| Crystal | Symmetry | System | Theory | Energy relative to the unstrained cell [meV/atom] | Mean in-plane stress, positive in tension [GPa] |
|---|---|---|---|---|---|
| Mo₄WAs₃P₂ | Cm | +2% biaxial (010) strain at constant perpendicular cell length | SevenNet-0 (machine-learned potential) | 14.20 | 6.936 |